DFT results

compound	space group	case	measured	theory	remark	result
CaP2Zr	R-3m, rhombohedral	-	-	r²SCAN	-	density 3.77 g/cm3; energy above the convex hull of competing phases -62 meV/atom; cohesive energy 5.12 eV/atom; density of states at the Fermi energy 0.11 per eV per atom
GeWTe3	P-1	-	-	r²SCAN+rVV10	-	formation energy per atom -0.07 eV/atom
In2TeSe5	P-3m1	-	-	r²SCAN+rVV10	-	cell volume per atom 26.2 Å³/atom
C3Ga3Mn4Nb2	C2/m, monoclinic	-	-	r²SCAN	-	cell volume per atom 12.1 Å³/atom
AlO5RhZr	Pbam, orthorhombic	-	-	r²SCAN	-	density 6.05 g/cm3; energy above the convex hull of competing phases 188 meV/atom; cohesive energy 6.16 eV/atom
Ba2NiAs2	Pmmn	-	-	the learned potential PET-OMATPES, at its own relaxed structure and not DFT's	-	mean atomic volume of the MLFF-optimized structure 29.63 Å³/atom; E_f (MLIP energies, MLIP-relaxed geometries) -1.026 eV/atom; ML-potential decomposition energy (negative if stable, all structures relaxed with the same potential) 88 meV/atom
NaCrP2S6	P21/c	(101) surface	-	r²SCAN	perhaps lowered by a distortion	surface energy γ 0.15 J/m²
CHf3Mn3	Fd-3m, cubic	-	-	r²SCAN	the magnetic order is undecided	maximum atomic magnetic moment μ_max 3.40 Bohr magnetons; volume magnetization μ_0M 0.24 T; absolute spin polarisation at the Fermi level 14 %
O4SrTa3	P4mm, tetragonal	-	-	r²SCAN	-	total magnetic moment per atom 0.00 Bohr magnetons per atom
Nb3S4	R-3, rhombohedral	-	-	r²SCAN+rVV10	-	formation energy per atom -1.07 eV/atom
AlRhSr	I4/mmm, tetragonal	-	-	r²SCAN	-	cell volume per atom 26.9 Å³/atom
BiCdLi	Pnma, orthorhombic	(201) face	-	r²SCAN+D4	-	surface energy γ 0.36 J/m²
NbC8	P6/mmm	double counting: fixed, bands: pbesol, kelvin: 600	-	PBEsol+DMFT at 600 K with a fixed double counting	-	percentage of magnetic-ion-derived states at the poorer edge of the DMFT gap E_g, reported as 0 if E_g is zero or set by a wide band 0.00 %
Th2BeSi	Pmmm	-	-	r²SCAN	-	compression modulus 84 GPa
Cl7I2Sb	P-1, triclinic	-	-	optB86b-vdW	-	formation energy per atom -0.57 eV/atom
CuLiMn3Se4	P-42m, tetragonal	-	-	HSE	-	calculated lowest direct bandgap 2.50 eV
KVH3	Pm-3m	-	-	r²SCAN+rVV10	-	formation energy per atom -0.28 eV/atom
Fe2In4Te12Zn3	I-42m, tetragonal	-	-	r²SCAN+rVV10	-	total magnetic moment per atom 0.00 Bohr magnetons per atom
O13Ti8	R-3, rhombohedral	-	-	r²SCAN+U	-	formation energy per atom -3.17 eV/atom
Fe2GeO5	P21/c, monoclinic	-	-	r²SCAN	-	cell volume per atom 9.7 Å³/atom
Hf2N2Te	Cmc21, orthorhombic	-	-	evGW0	-	calculated E_gap 2.64 eV
Ga2O3	I212121, orthorhombic	-	Ga2O3 (β, C2/m): formation enthalpy = -260.3 kcal/mol (298 K)	r²SCAN+U	-	formation energy per atom -2.14 eV/atom
kagome-staircase Ni3O8V2	-	-	density = 4.86 g/cm³ (powder, X-ray density, X-ray and neutron diffraction)	r²SCAN+U	-	density 4.85 g/cm3; energy above the convex hull of competing phases -24 meV/atom
CoSc2VN4	Pc	-	-	the learned potential PET-OMATPES, at its own relaxed structure and not DFT's	-	mean atomic volume of the MLFF-optimized structure 11.90 Å³/atom; E_f (MLIP energies, MLIP-relaxed geometries) -1.253 eV/atom; ML-potential decomposition energy (negative if stable, all structures relaxed with the same potential) 158 meV/atom
As2CrSnSr	Cmcm, orthorhombic	-	-	r²SCAN	-	formation energy per atom -0.58 eV/atom
NiP8V	P-31c, trigonal	-	-	r²SCAN	-	formation energy per atom -0.32 eV/atom
BCo2Ga	Pmm2, orthorhombic	-	-	r²SCAN	-	density 8.49 g/cm3; energy above the convex hull of competing phases 31 meV/atom; cohesive energy 4.83 eV/atom; density of states at the Fermi energy 0.35 per eV per atom
ScF3	P2221	-	-	r²SCAN	-	shear modulus 44 GPa; E-modulus 114 GPa
Ru6Si	Cmcm, orthorhombic	-	-	r²SCAN	-	formation energy per atom -0.05 eV/atom
Be4HgSe5	Pna21, orthorhombic	-	-	r²SCAN+rVV10	-	formation energy per atom -0.77 eV/atom
SnPO3Cl3	P-1	-	-	r²SCAN	-	density 2.94 g/cm3; energy above the convex hull of competing phases 24 meV/atom; cohesive energy 4.06 eV/atom
C4CrTi3	Cmmm, orthorhombic	-	-	r²SCAN	-	formation energy per atom -0.69 eV/atom